First-principles data

Calculations on orthorhombic ordered SrMg0.5Zn0.5Pd [Ibam, orthorhombic] with DFT (r2SCAN) yield an imaginary dielectric function ε2 (interband only) at 3 eV of 7.3 and an imaginary dielectric function ε2 (interband only) at 5 eV of 2.5. Calculations on hexagonal Mg2Ni12Si7 [P-6, hexagonal] with DFT (r2SCAN) yield an imaginary dielectric function ε2 (interband only) at 3 eV of 10 and an imaginary dielectric function ε2 (interband only) at 5 eV of 8.5. Calculations on orthorhombic Y2Ni5Zn5 [Pmmm, orthorhombic] with DFT (r2SCAN) yield an imaginary dielectric function ε2 (interband only) at 0.5 eV of 81, an imaginary dielectric function ε2 (interband only) at 0.75 eV of 45, an imaginary dielectric function ε2 (interband only) at 1 eV of 29, an imaginary dielectric function ε2 (interband only) at 1.25 eV of 20, an imaginary dielectric function ε2 (interband only) at 1.5 eV of 19 and an imaginary dielectric function ε2 (interband only) at 2 eV of 16. With DFT (r2SCAN), we obtain for hexagonal MnGe [P6_3/mmc, hexagonal] an imaginary dielectric function ε2 (interband only) at 0.5 eV of 24, an imaginary dielectric function ε2 (interband only) at 0.75 eV of 29, an imaginary dielectric function ε2 (interband only) at 1 eV of 23, an imaginary dielectric function ε2 (interband only) at 1.25 eV of 19, an imaginary dielectric function ε2 (interband only) at 1.5 eV of 16 and an imaginary dielectric function ε2 (interband only) at 2 eV of 14. Calculations on orthorhombic Pd3Pt2Cu3 [Immm, orthorhombic] with DFT (r2SCAN) yield an imaginary dielectric function ε2 (interband only) at 3 eV of 11 and an imaginary dielectric function ε2 (interband only) at 5 eV of 5.0. With DFT (r2SCAN), we obtain for orthorhombic SrRh2Zn3 [Cmcm, orthorhombic] an imaginary dielectric function ε2 (interband only) at 0.5 eV of 67, an imaginary dielectric function ε2 (interband only) at 0.75 eV of 50, an imaginary dielectric function ε2 (interband only) at 1 eV of 29, an imaginary dielectric function ε2 (interband only) at 1.25 eV of 25, an imaginary dielectric function ε2 (interband only) at 1.5 eV of 20 and an imaginary dielectric function ε2 (interband only) at 2 eV of 14. With DFT (r2SCAN), we obtain for monoclinic Rh2Zn [C2/m, monoclinic] an imaginary dielectric function ε2 (interband only) at 3 eV of 15 and an imaginary dielectric function ε2 (interband only) at 5 eV of 6.4. With DFT (r2SCAN), we obtain for tetragonal YTiGe [I4/mmm, tetragonal] an imaginary dielectric function ε2 (interband only) at 3 eV of 11 and an imaginary dielectric function ε2 (interband only) at 5 eV of 8.5. Calculations on orthorhombic ordered Hf0.5Zr0.5Si [Amm2, orthorhombic] with DFT (r2SCAN) yield an imaginary dielectric function ε2 (interband only) at 3 eV of 15 and an imaginary dielectric function ε2 (interband only) at 5 eV of 12. Calculations on orthorhombic Ti2Pd2Au [Cmcm, orthorhombic] with DFT (r2SCAN) yield an imaginary dielectric function ε2 (interband only) at 3 eV of 16 and an imaginary dielectric function ε2 (interband only) at 5 eV of 9.0. Calculations on La3Ag2Sn [Cmmm] with DFT (r2SCAN) yield an imaginary dielectric function ε2 (interband only) at 0.5 eV of 52, an imaginary dielectric function ε2 (interband only) at 0.75 eV of 35, an imaginary dielectric function ε2 (interband only) at 1 eV of 28, an imaginary dielectric function ε2 (interband only) at 1.25 eV of 23, an imaginary dielectric function ε2 (interband only) at 1.5 eV of 22 and an imaginary dielectric function ε2 (interband only) at 2 eV of 15. Calculations on tetragonal GdScSi [I4/mmm, tetragonal] with DFT (r2SCAN) yield an imaginary dielectric function ε2 (interband only) at 3 eV of 12 and an imaginary dielectric function ε2 (interband only) at 5 eV of 7.7. Calculations on monoclinic Cu2Ag3 [C2/m, monoclinic] with DFT (r2SCAN) yield an imaginary dielectric function ε2 (interband only) at 0.5 eV of 19, an imaginary dielectric function ε2 (interband only) at 0.75 eV of 7.4, an imaginary dielectric function ε2 (interband only) at 1 eV of 6.4, an imaginary dielectric function ε2 (interband only) at 1.25 eV of 3.7, an imaginary dielectric function ε2 (interband only) at 1.5 eV of 2.1 and an imaginary dielectric function ε2 (interband only) at 2 eV of 2.9. With DFT (r2SCAN), we obtain for cubic La2Bi2O7 [Fd-3m, cubic] an imaginary dielectric function ε2 (interband only) at 3 eV of 1.8 and an imaginary dielectric function ε2 (interband only) at 5 eV of 1.3. With DFT (r2SCAN), we obtain for hexagonal YZr11 [P6/mmm, hexagonal] an imaginary dielectric function ε2 (interband only) at 0.5 eV of 119, an imaginary dielectric function ε2 (interband only) at 0.75 eV of 64, an imaginary dielectric function ε2 (interband only) at 1 eV of 45, an imaginary dielectric function ε2 (interband only) at 1.25 eV of 32, an imaginary dielectric function ε2 (interband only) at 1.5 eV of 28 and an imaginary dielectric function ε2 (interband only) at 2 eV of 24. With DFT (r2SCAN), we obtain for tetragonal YCuZnSi2 [I-4m2, tetragonal] an imaginary dielectric function ε2 (interband only) at 0.5 eV of 70, an imaginary dielectric function ε2 (interband only) at 0.75 eV of 41, an imaginary dielectric function ε2 (interband only) at 1 eV of 25, an imaginary dielectric function ε2 (interband only) at 1.25 eV of 25, an imaginary dielectric function ε2 (interband only) at 1.5 eV of 23 and an imaginary dielectric function ε2 (interband only) at 2 eV of 18. With DFT (r2SCAN), we obtain for orthorhombic LaWMoSi2C [Pmmm, orthorhombic] an imaginary dielectric function ε2 (interband only) at 0.5 eV of 33, an imaginary dielectric function ε2 (interband only) at 0.75 eV of 27, an imaginary dielectric function ε2 (interband only) at 1 eV of 25, an imaginary dielectric function ε2 (interband only) at 1.25 eV of 23, an imaginary dielectric function ε2 (interband only) at 1.5 eV of 22 and an imaginary dielectric function ε2 (interband only) at 2 eV of 23. Calculations on tetragonal Hf2Zr2O [P4/mmm, tetragonal] with DFT (r2SCAN) yield an imaginary dielectric function ε2 (interband only) at 0.5 eV of 24, an imaginary dielectric function ε2 (interband only) at 0.75 eV of 35, an imaginary dielectric function ε2 (interband only) at 1 eV of 33, an imaginary dielectric function ε2 (interband only) at 1.25 eV of 28, an imaginary dielectric function ε2 (interband only) at 1.5 eV of 24 and an imaginary dielectric function ε2 (interband only) at 2 eV of 29. With DFT (r2SCAN), we obtain for tetragonal Sc5PdPt4 [P4/mmm, tetragonal] an imaginary dielectric function ε2 (interband only) at 0.5 eV of 16, an imaginary dielectric function ε2 (interband only) at 0.75 eV of 7.8, an imaginary dielectric function ε2 (interband only) at 1 eV of 8.9, an imaginary dielectric function ε2 (interband only) at 1.25 eV of 9.5, an imaginary dielectric function ε2 (interband only) at 1.5 eV of 6.8 and an imaginary dielectric function ε2 (interband only) at 2 eV of 6.5. With DFT (r2SCAN), we obtain for hexagonal ordered Ti2In0.5Al0.5N [P-6m2, hexagonal] an imaginary dielectric function ε2 (interband only) at 0.5 eV of 34, an imaginary dielectric function ε2 (interband only) at 0.75 eV of 30, an imaginary dielectric function ε2 (interband only) at 1 eV of 32, an imaginary dielectric function ε2 (interband only) at 1.25 eV of 26, an imaginary dielectric function ε2 (interband only) at 1.5 eV of 20 and an imaginary dielectric function ε2 (interband only) at 2 eV of 20. With DFT (r2SCAN), we obtain for tetragonal Ba2Au4GaSi3 [P-4m2, tetragonal] an imaginary dielectric function ε2 (interband only) at 3 eV of 9.0 and an imaginary dielectric function ε2 (interband only) at 5 eV of 6.3. Calculations on tetragonal BaAg2Al2 [P4/nmm, tetragonal] with DFT (r2SCAN) yield an imaginary dielectric function ε2 (interband only) at 3 eV of 4.8 and an imaginary dielectric function ε2 (interband only) at 5 eV of 4.7. Calculations on HfZr9In2 [P4/mmm] with DFT (r2SCAN) yield an imaginary dielectric function ε2 (interband only) at 3 eV of 14 and an imaginary dielectric function ε2 (interband only) at 5 eV of 7.2. Calculations on cubic Sc3GaN [Pm-3m, cubic] with DFT (r2SCAN) yield an imaginary dielectric function ε2 (interband only) at 3 eV of 13 and an imaginary dielectric function ε2 (interband only) at 5 eV of 10.